Computed values

Task: estimate the LDA result for MoTiSe4 (P-6m2, No. 187) (-0.75% uniaxial strain along [0001]) (remark: doubtful).
Answer: density of states within about 0.2 eV of the Fermi level 0.237 states/eV per atom

Q: What does PBE give for OsK2Cl3Br3 (Fmm2, No. 42)?
A: The density of states within about 0.2 eV of the Fermi level is 0.527 states/eV per atom, the spin polarisation near the Fermi level is -99.49 % and the largest spin moment on one atom is 1.108 μB.